DFT results

amorphous In-Ga oxide (In:Ga = 1:5), Ga atom (neighbours O at 1.83, 1.84, 1.87 and 1.91 Å; nearest metal Ga at 3.07 Å; 4.69 Å from the defect) at an O vacancy (charge +1; the missing O was bonded to 3 Ga; nearest metals Ga at 1.7 Å, Ga at 1.9 Å, Ga at 2.3 Å, In at 3.5 Å and Ga at 3.7 Å)
functional: DFT (r2SCAN)
remark: a learned potential made the glass; this form is never the stable one in HSE06
l = 0 component of the spin population in the atom's PAW augmentation sphere: 0.002 electrons
p spin population ρp inside the atom's PAW sphere: 0.002 electrons
nd↑ − nd↓ in the atom's PAW sphere: 0.001 electrons

non-crystalline InGaZnO4 formed by cooling at 270 kelvin per picosecond, In atom (neighbours O at 2.07, 2.07, 2.18, 2.21, 2.43 and 2.43 Å; nearest metal Zn at 2.93 Å; 7.57 Å from the defect) at an O vacancy holding one H (charge 0; as H on metal; the missing O was bonded to 2 In and 2 Zn; nearest metals Zn at 1.7 Å, Zn at 1.7 Å, In at 2.7 Å, Ga at 3.0 Å and In at 3.2 Å)
functional: HSE06 on r2SCAN geometries
remark: a learned potential made the glass; the structure isn't a minimum in HSE06; it may ionize in a larger cell; this form is never the stable one in HSE06
l = 0 component of the spin population in the atom's PAW augmentation sphere: 0.001 electrons
p spin population ρp inside the atom's PAW sphere: 0.000 electrons
nd↑ − nd↓ in the atom's PAW sphere: 0.000 electrons

amorphous Ga2O3, Ga atom (neighbours O at 1.80, 1.89, 1.90 and 1.91 Å; nearest metal Ga at 2.89 Å; 2.92 Å from the defect) at interstitial H (charge 0; as unbonded H; nearest metals Ga at 2.6 Å, Ga at 2.9 Å, Ga at 2.9 Å, Ga at 2.9 Å and Ga at 3.0 Å)
functional: LAK on r2SCAN geometries
remark: a learned potential made the glass; the structure isn't a minimum in HSE06; this form is never the stable one in HSE06
l = 0 component of the spin population in the atom's PAW augmentation sphere: -0.001 electrons
p spin population ρp inside the atom's PAW sphere: -0.002 electrons
nd↑ − nd↓ in the atom's PAW sphere: 0.000 electrons

amorphous oxide with a metal composition of In:Ga:Zn = 1:2:1, H atom (neighbours In at 2.03 Å (which has 5 O); nearest O at 2.65 and 2.72 Å; H at 0.930 Å) at an O vacancy holding two H (charge +1; as H2; the missing O was bonded to 2 In, 1 Ga and 1 Zn; nearest metals Zn at 2.3 Å, In at 2.3 Å, In at 2.5 Å, Ga at 2.5 Å and In at 3.3 Å)
functional: DFT (r2SCAN)
remark: a learned potential made the glass; this form is never the stable one in HSE06
l = 0 component of the spin population in the atom's PAW augmentation sphere: 0.059 electrons

amorphous oxide with a metal composition of In:Ga:Zn = 1:1:2, O atom (neighbours Zn at 1.95 Å (which has 3 O), Zn at 1.98 Å (3 O), In at 2.18 Å (6 O), In at 2.23 Å (5 O); 2.84 Å from the defect) at an O vacancy (charge +1; the missing O was bonded to 1 In, 1 Ga and 2 Zn; nearest metals Zn at 1.9 Å, Zn at 1.9 Å, In at 2.2 Å, Ga at 2.9 Å and Ga at 3.6 Å)
functional: LAK on r2SCAN geometries
remark: a learned potential made the glass; it may ionize in a larger cell; this form is never the stable one in HSE06
l = 0 component of the spin population in the atom's PAW augmentation sphere: 0.007 electrons
p spin population ρp inside the atom's PAW sphere: 0.052 electrons

Ga-Zn-O in the amorphous phase (Ga:Zn at. ratio 1:2), Zn atom (neighbours O at 1.89, 2.01, 2.07 and 2.14 Å; nearest metal Zn at 2.79 Å; 2.21 Å from the defect) at an O vacancy (charge +1; the missing O was bonded to 2 Ga and 1 Zn; nearest metals Ga at 1.7 Å, Ga at 1.7 Å, Zn at 2.2 Å, Zn at 2.7 Å and Zn at 3.6 Å)
functional: LAK on r2SCAN geometries
remark: a learned potential made the glass; this form is never the stable one in HSE06
l = 0 component of the spin population in the atom's PAW augmentation sphere: -0.002 electrons
p spin population ρp inside the atom's PAW sphere: 0.002 electrons
nd↑ − nd↓ in the atom's PAW sphere: 0.008 electrons

amorphous oxide with a metal composition of In:Ga:Zn = 2:1:1, In atom (neighbours O at 2.11, 2.13, 2.14, 2.21 and 2.27 Å; nearest metal Ga at 3.29 Å; 4.88 Å from the defect) at an O vacancy (charge +1; the missing O was bonded to 4 In; nearest metals In at 1.9 Å, In at 2.3 Å, In at 2.5 Å, In at 2.7 Å and In at 3.6 Å)
functional: HSE06 on r2SCAN geometries
remark: a learned potential made the glass; this form is never the stable one in HSE06
l = 0 component of the spin population in the atom's PAW augmentation sphere: 0.002 electrons
p spin population ρp inside the atom's PAW sphere: 0.001 electrons
nd↑ − nd↓ in the atom's PAW sphere: 0.000 electrons

amorphous In-Ga-Zn oxide (In:Ga:Zn = 1:4:1), Ga atom (neighbours O at 1.86, 1.95, 2.00, 2.05, 2.08 and 2.10 Å; nearest metal Zn at 2.82 Å; 4.76 Å from the defect) at an O vacancy (charge +1; the missing O was bonded to 1 In and 2 Ga; nearest metals Ga at 1.8 Å, Ga at 2.0 Å, In at 3.1 Å, Ga at 3.2 Å and Zn at 3.3 Å)
functional: DFT (r2SCAN)
remark: a learned potential made the glass; this form is never the stable one in HSE06
l = 0 component of the spin population in the atom's PAW augmentation sphere: 0.004 electrons
p spin population ρp inside the atom's PAW sphere: 0.003 electrons
nd↑ − nd↓ in the atom's PAW sphere: 0.001 electrons

amorphous oxide with a metal composition of In:Ga:Zn = 1:3:2, Ga atom (neighbours O at 1.83, 1.85, 1.86 and 1.92 Å; nearest metal Zn at 3.08 Å; 4.72 Å from the defect) at an O vacancy (charge +1; the missing O was bonded to 2 In and 1 Ga; nearest metals In at 1.6 Å, In at 2.3 Å, Ga at 2.8 Å, Zn at 3.3 Å and Ga at 3.4 Å)
functional: LAK on r2SCAN geometries
remark: a learned potential made the glass; this form is never the stable one in HSE06
l = 0 component of the spin population in the atom's PAW augmentation sphere: 0.002 electrons
p spin population ρp inside the atom's PAW sphere: 0.002 electrons
nd↑ − nd↓ in the atom's PAW sphere: 0.001 electrons

amorphous oxide with a metal composition of In:Ga:Zn = 2:1:2, Zn atom (neighbours O at 1.83, 1.85 and 1.97 Å; nearest metal Zn at 2.66 Å; 2.31 Å from the defect) at an O vacancy (charge +1; the missing O was bonded to 1 In and 3 Zn; nearest metals In at 2.2 Å, Zn at 2.2 Å, Zn at 2.3 Å, Zn at 2.5 Å and Zn at 3.7 Å)
functional: HSE06 on r2SCAN geometries
remark: a learned potential made the glass; it may ionize in a larger cell; this form is never the stable one in HSE06
l = 0 component of the spin population in the atom's PAW augmentation sphere: 0.001 electrons
p spin population ρp inside the atom's PAW sphere: 0.003 electrons
nd↑ − nd↓ in the atom's PAW sphere: 0.005 electrons

Ga-Zn-O in the amorphous phase (Ga:Zn at. ratio 5:1), Ga atom (neighbours O at 1.81, 1.84, 1.86 and 1.94 Å; nearest metal Ga at 3.06 Å; 3.1 Å from the defect) at an O vacancy (charge +1; the missing O was bonded to 2 Ga and 2 Zn; nearest metals Ga at 2.0 Å, Ga at 2.1 Å, Zn at 2.5 Å, Zn at 2.7 Å and Ga at 3.1 Å)
functional: DFT (r2SCAN)
remark: a learned potential made the glass; this form is never the stable one in HSE06
l = 0 component of the spin population in the atom's PAW augmentation sphere: 0.007 electrons
p spin population ρp inside the atom's PAW sphere: 0.003 electrons
nd↑ − nd↓ in the atom's PAW sphere: 0.001 electrons

amorphous In-Ga-Zn oxide (In:Ga:Zn = 3:1:2), Zn atom (neighbours O at 1.93, 1.99, 2.02 and 2.10 Å; H at 1.90 Å; nearest metal Zn at 2.89 Å; 1.9 Å from the defect) at interstitial H (charge 0; as H on metal; nearest metals Zn at 1.7 Å, Zn at 1.9 Å, In at 2.7 Å, Ga at 3.1 Å and In at 3.3 Å)
functional: DFT (r2SCAN)
remark: a learned potential made the glass; the structure isn't a minimum in HSE06; this form is never the stable one in HSE06
l = 0 component of the spin population in the atom's PAW augmentation sphere: -0.008 electrons
p spin population ρp inside the atom's PAW sphere: 0.000 electrons
nd↑ − nd↓ in the atom's PAW sphere: 0.040 electrons

amorphous In-Ga oxide (In:Ga = 1:1), In atom (neighbours O at 2.06, 2.09, 2.11, 2.11 and 2.23 Å; nearest metal Ga at 2.96 Å; 4.76 Å from the defect) at an O vacancy (charge +1; the missing O was bonded to 1 In and 2 Ga; nearest metals Ga at 1.7 Å, In at 1.9 Å, Ga at 2.5 Å, Ga at 3.3 Å and In at 3.4 Å)
functional: HSE06 on r2SCAN geometries
remark: a learned potential made the glass; this form is never the stable one in HSE06
l = 0 component of the spin population in the atom's PAW augmentation sphere: 0.001 electrons
p spin population ρp inside the atom's PAW sphere: 0.002 electrons
nd↑ − nd↓ in the atom's PAW sphere: 0.001 electrons

amorphous Ga-Zn oxide (Ga:Zn = 1:1), Zn atom (neighbours O at 1.91, 1.99 and 2.06 Å; nearest metal Zn at 2.87 Å; 1.91 Å from the defect) at an O vacancy (charge +1; the missing O was bonded to 4 Zn; nearest metals Zn at 1.9 Å, Zn at 1.9 Å, Zn at 2.1 Å, Zn at 2.8 Å and Ga at 3.3 Å)
functional: HSE06 on r2SCAN geometries
remark: a learned potential made the glass; this form is never the stable one in HSE06
l = 0 component of the spin population in the atom's PAW augmentation sphere: 0.045 electrons
p spin population ρp inside the atom's PAW sphere: 0.033 electrons
nd↑ − nd↓ in the atom's PAW sphere: 0.011 electrons

In-Zn-O in the amorphous phase (In:Zn at. ratio 1:2), O atom (neighbours Zn at 2.08 Å (which has 5 O), Zn at 2.09 Å (4 O), In at 2.12 Å (5 O), In at 2.12 Å (6 O); 2.42 Å from the defect) at interstitial H (charge 0; as H on metal; nearest metals Zn at 1.8 Å, Zn at 1.8 Å, Zn at 1.9 Å, Zn at 2.8 Å and In at 3.2 Å)
functional: DFT (r2SCAN)
remark: a learned potential made the glass; this form is never the stable one in HSE06
l = 0 component of the spin population in the atom's PAW augmentation sphere: 0.004 electrons
p spin population ρp inside the atom's PAW sphere: 0.073 electrons

In-Ga-O in the amorphous phase (In:Ga at. ratio 2:1), In atom (neighbours O at 2.05, 2.12, 2.15 and 2.24 Å; nearest metal Ga at 3.06 Å; 1.89 Å from the defect) with the most spin in its sphere at an O vacancy (charge +1; the missing O was bonded to 4 In; nearest metals In at 1.9 Å, In at 2.1 Å, In at 2.3 Å, In at 2.5 Å and Ga at 3.4 Å)
functional: DFT (r2SCAN)
remark: a learned potential made the glass; it may ionize in a larger cell; this form is never the stable one in HSE06
l = 0 component of the spin population in the atom's PAW augmentation sphere: 0.048 electrons
p spin population ρp inside the atom's PAW sphere: 0.025 electrons
nd↑ − nd↓ in the atom's PAW sphere: 0.006 electrons